Simulation summary

| crystal | space group | system | functional | remark | result |
|---|---|---|---|---|---|
| hafnium oxide (HfO2) | Pca2_1, No. 29 | Sr_Hf, total spin moment of 2 μB in the +2 charge state and 1 μB in the +1 charge state, with a metastable structure in the +1 charge state | HISS | the same atoms are lower as another defect; such barriers missed their lab check, and real ones can be far lower | classical hole capture barrier at charge +1 from the configuration coordinate diagram 0.02 eV; Marcus activation energy for hole capture by the defect in charge state +1 0.02 eV |
| α-alumina | - | Pt_Al, total magnetization (μB): 1 for q = 0, 2 for q = -1 | DD-r2SCAN | from an extrapolated curve; such barriers missed their lab check, and real ones can be far lower | classical hole capture barrier at charge -1 from the configuration coordinate diagram 2.46 eV |
| β-Si3N4 | P63/m | Mg on Si's site next to Si on N's site, on the N site with 3 Si neighbours at a mean 1.74 Å, net spin 1 μB at charge +2 and 0 μB at charge +1, in a metastable form at charge +1 | HISS | it has rearranged away from the named sites; a lower electronic state was found; such barriers missed their lab check, and real ones can be far lower | classical hole capture barrier at charge +1 from the configuration coordinate diagram 2.19 eV; Marcus activation energy for hole capture by the defect in charge state +1 1.93 eV |
| cassiterite (tin dioxide) | - | N_O, total magnetization (μB): 2 for q = +1, 1 for q = 0 | hybrid DFT (HSE06) | one charge is never the lowest (negative U); from an extrapolated curve; such barriers missed their lab check, and real ones can be far lower | classical electron capture barrier at charge +1 from the configuration coordinate diagram 0.22 eV; ΔEb for e⁻ capture (Marcus), initial charge state +1 0.45 eV; Marcus activation energy for hole capture by the defect in charge state 0 0.14 eV |
| wurtzite aluminum nitride | P6_3mc, No. 186 | Ca_Al-H_i complex, total magnetization (μB): 1 for q = -1, 0 for q = -2 | DFT (r2SCAN) | one charge is never the lowest (negative U); the pair isn't bound at some charges; such barriers missed their lab check, and real ones can be far lower | classical electron capture barrier at charge -1 from the configuration coordinate diagram 0.30 eV; ΔEb for e⁻ capture (Marcus), initial charge state -1 0.46 eV; Marcus activation energy for hole capture by the defect in charge state -2 0.31 eV |
| zinc-blende SiGe | F-43m | B on Ge's site next to a vacancy of Si, an ordered alloy, net spin 0 μB at charge +1 and 1 μB at charge 0 | DFT (r2SCAN) | one charge would lose its carrier to a band; depends on the cell's size; such barriers missed their lab check, and real ones can be far lower | classical hole capture barrier at charge 0 from the configuration coordinate diagram 0.03 eV |
| HZO (HfZrO4) | Pc, No. 7 | N_O, at an O site coordinated by 2 Hf and 2 Zr (mean distance 2.19 Å), magnetic moment 1 μB in charge state +4 and 0 μB in charge state +3 | HISS | it has rearranged away from the named sites; one charge is never the lowest (negative U); the host also self-traps holes; such barriers missed their lab check, and real ones can be far lower | classical hole capture barrier at charge +3 from the configuration coordinate diagram 0.00 eV; Marcus activation energy for hole capture by the defect in charge state +3 0.00 eV |
| wurtzite gallium nitride | P6_3mc, No. 186 | In_Ga-N_i complex, total magnetization (μB): 1 for q = +2, 2 for q = +1 | DD-r2SCAN | the pair isn't bound at some charges; from an extrapolated curve; such barriers missed their lab check, and real ones can be far lower | classical electron capture barrier at charge +2 from the configuration coordinate diagram 0.91 eV |
| baddeleyite (zirconia) | - | Au_Zr, total spin moment of 1 μB in the -2 charge state and 0 μB in the -3 charge state, with a metastable structure in the -2 charge state | hybrid DFT (HSE06) | it has rearranged away from the named sites; one vibration describes it poorly; the host also self-traps holes; such barriers missed their lab check, and real ones can be far lower | classical hole capture barrier at charge -3 from the configuration coordinate diagram 1.12 eV; Marcus activation energy for hole capture by the defect in charge state -3 0.24 eV |
| silicon-I | - | Ga_Si-In_Si complex, total magnetization (μB): 0 for q = 0, 1 for q = -1 | hybrid DFT (HSE06) | from an extrapolated curve; such barriers missed their lab check, and real ones can be far lower | classical electron capture barrier at charge 0 from the configuration coordinate diagram 0.05 eV |
| wurtzite ZnO | P63mc | Pt on Zn's site, net spin 2 μB at charge +2 and 1 μB at charge +1 | DFT (r2SCAN) | the spin is unsure; the carrier changes its orbital on the way; such barriers missed their lab check, and real ones can be far lower | classical hole capture barrier at charge +1 from the configuration coordinate diagram 0.18 eV |
| hafnon (hafnium silicate) | - | Sb_Hf, total magnetization (μB): 0 for q = -3, 1 for q = -4 | DFT (r2SCAN) | one charge is never the lowest (negative U); such barriers missed their lab check, and real ones can be far lower | classical electron capture barrier at charge -3 from the configuration coordinate diagram 0.25 eV |
| Cu2O | Pn-3m | Cl on O's site, net spin 1 μB at charge 0 and 0 μB at charge -1, in a metastable form at charge -1 | hybrid DFT (HSE06) | it has rearranged away from the named sites; one charge is never the lowest (negative U); such barriers missed their lab check, and real ones can be far lower | classical electron capture barrier at charge 0 from the configuration coordinate diagram 0.18 eV; ΔEb for e⁻ capture (Marcus), initial charge state 0 0.11 eV; Marcus activation energy for hole capture by the defect in charge state -1 1.45 eV |
| cubic diamond (carbon) | - | Pd_C, total magnetization (μB): 3 for q = -1, 2 for q = -2 | DD-r2SCAN | from an extrapolated curve; such barriers missed their lab check, and real ones can be far lower | classical electron capture barrier at charge -1 from the configuration coordinate diagram 0.01 eV |
| germanium-I | - | C_Ge-S_Ge complex, total magnetization (μB): 1 for q = +1, 0 for q = 0 | hybrid DFT (HSE06) | such barriers missed their lab check, and real ones can be far lower | classical electron capture barrier at charge +1 from the configuration coordinate diagram 0.51 eV; ΔEb for e⁻ capture (Marcus), initial charge state +1 0.45 eV; classical hole capture barrier at charge 0 from the configuration coordinate diagram 0.07 eV; Marcus activation energy for hole capture by the defect in charge state 0 0.05 eV |
| alpha-quartz SiO2 | P3221 | Al on Si's site next to As on Si's site, net spin 1 μB at charge +1 and 0 μB at charge 0 | DFT (r2SCAN) | from an extrapolated curve; such barriers missed their lab check, and real ones can be far lower | classical hole capture barrier at charge 0 from the configuration coordinate diagram 0.13 eV; Marcus activation energy for hole capture by the defect in charge state 0 0.14 eV |
| zincblende zinc sulfide | - | Cr_Zn, total magnetization (μB): 4 for q = 0, 5 for q = -1 | HISS | such barriers missed their lab check, and real ones can be far lower | classical electron capture barrier at charge 0 from the configuration coordinate diagram 0.24 eV; ΔEb for e⁻ capture (Marcus), initial charge state 0 0.25 eV |
| periclase (magnesium oxide) | - | B_Mg, total magnetization (μB): 0 for q = +1, 1 for q = 0 | DFT (r2SCAN) | such barriers missed their lab check, and real ones can be far lower | classical hole capture barrier at charge 0 from the configuration coordinate diagram 1.40 eV |
| anatase titanium dioxide | - | Fe_Ti, total magnetization (μB): 5 for q = -1, 4 for q = -2 | HISS | such barriers missed their lab check, and real ones can be far lower | classical electron capture barrier at charge -1 from the configuration coordinate diagram 0.05 eV; ΔEb for e⁻ capture (Marcus), initial charge state -1 0.05 eV |
| 4H-SiC | P63mc | Mg on Si's site next to Mg on Si's site, on the hexagonal site of Si and the quasi-cubic site of Si, net spin 2 μB at charge 0 and 3 μB at charge -1, in a metastable form at charge -1 | hybrid DFT (HSE06) | the spin is unsure; may be a broken-symmetry spin state; from an extrapolated curve; such barriers missed their lab check, and real ones can be far lower | classical hole capture barrier at charge -1 from the configuration coordinate diagram 0.23 eV |
| cubic scandium oxide | Ia-3, No. 206 | V_Sc, 6-fold O-coordinated Sc site, mean distance 2.12 Å, total magnetic moment 1 μB for q = 0 and 0 μB for q = -1 | HISS | one charge is never the lowest (negative U); from an extrapolated curve; such barriers missed their lab check, and real ones can be far lower | classical hole capture barrier at charge -1 from the configuration coordinate diagram 0.12 eV |
| fluorite calcium fluoride | - | Y_Ca, total spin moment of 1 μB in the 0 charge state and 0 μB in the -1 charge state, with a metastable structure in the 0 charge state | DFT (r2SCAN) | one charge is never the lowest (negative U); such barriers missed their lab check, and real ones can be far lower | classical electron capture barrier at charge 0 from the configuration coordinate diagram 0.06 eV; ΔEb for e⁻ capture (Marcus), initial charge state 0 0.06 eV |
| ZnTe | F-43m | interstitial H, net spin 0 μB at charge +1 and 1 μB at charge 0 | HISS | one charge is never the lowest (negative U); from an extrapolated curve; such barriers missed their lab check, and real ones can be far lower | classical electron capture barrier at charge +1 from the configuration coordinate diagram 0.00 eV |
| sphalerite-type cadmium telluride | - | Sb_Cd, total magnetization (μB): 0 for q = +1, 1 for q = 0 | hybrid DFT (HSE06) | one vibration describes it poorly; such barriers missed their lab check, and real ones can be far lower | classical electron capture barrier at charge +1 from the configuration coordinate diagram 0.13 eV |
| α-quartz germanium dioxide | - | Al_Ge, total spin moment of 2 μB in the +1 charge state and 1 μB in the 0 charge state, with a metastable structure in the 0 charge state | DD-r2SCAN | the carrier changes its orbital on the way; from an extrapolated curve; such barriers missed their lab check, and real ones can be far lower | classical electron capture barrier at charge +1 from the configuration coordinate diagram 2.21 eV; classical hole capture barrier at charge 0 from the configuration coordinate diagram 0.04 eV |
| zincblende zinc selenide | F-43m, No. 216 | Se_i, total magnetization (μB): 1 for q = +1, 0 for q = 0 | DD-r2SCAN | such barriers missed their lab check, and real ones can be far lower | classical hole capture barrier at charge 0 from the configuration coordinate diagram 0.08 eV; Marcus activation energy for hole capture by the defect in charge state 0 0.02 eV |
| zinc-blende GaP | F-43m | Nb on Ga's site, net spin 2 μB at charge 0 and 1 μB at charge -1 | hybrid DFT (HSE06) | the spin is unsure; from an extrapolated curve; such barriers missed their lab check, and real ones can be far lower | classical electron capture barrier at charge 0 from the configuration coordinate diagram 0.00 eV |
| cubic indium oxide | - | Ga_In-V_In complex, 6-fold O-coordinated In site (mean distance 2.19 Å) and 6-fold O-coordinated In site (mean distance 2.19 Å), total magnetic moment 1 μB for q = -2 and 0 μB for q = -3, metastable configuration for q = -3 | HISS | one charge is never the lowest (negative U); such barriers missed their lab check, and real ones can be far lower | classical electron capture barrier at charge -2 from the configuration coordinate diagram 0.07 eV; ΔEb for e⁻ capture (Marcus), initial charge state -2 0.06 eV |
| Si2N2O | Cmc21 | Bi on Si's site, net spin 0 μB at charge -1 and 1 μB at charge -2 | DD-r2SCAN | it has rearranged away from the named sites; one charge is never the lowest (negative U); such barriers missed their lab check, and real ones can be far lower | classical electron capture barrier at charge -1 from the configuration coordinate diagram 0.01 eV; ΔEb for e⁻ capture (Marcus), initial charge state -1 0.01 eV |
| c-boron nitride | - | N_B, total magnetization (μB): 0 for q = +2, 1 for q = +1 | DD-r2SCAN | the carrier changes its orbital on the way; such barriers missed their lab check, and real ones can be far lower | classical hole capture barrier at charge +1 from the configuration coordinate diagram 0.02 eV |
| cubic yttrium oxide | Ia-3, No. 206 | Sn_Y, 6-fold O-coordinated Y site, mean distance 2.28 Å, total magnetic moment 1 μB for q = -2 and 0 μB for q = -3 | DFT (r2SCAN) | one charge is never the lowest (negative U); such barriers missed their lab check, and real ones can be far lower | classical electron capture barrier at charge -2 from the configuration coordinate diagram 0.16 eV; ΔEb for e⁻ capture (Marcus), initial charge state -2 0.16 eV |
| IGZO (InGaZnO4) | P2/m, No. 10 | Mg_Zn-V_Zn complex, cation-ordered structure, total magnetic moment 1 μB for q = +1 and 0 μB for q = 0 | hybrid DFT (HSE06) | one charge is never the lowest (negative U); such barriers missed their lab check, and real ones can be far lower | classical electron capture barrier at charge +1 from the configuration coordinate diagram 0.00 eV; ΔEb for e⁻ capture (Marcus), initial charge state +1 0.02 eV; classical hole capture barrier at charge 0 from the configuration coordinate diagram 0.00 eV; Marcus activation energy for hole capture by the defect in charge state 0 0.00 eV |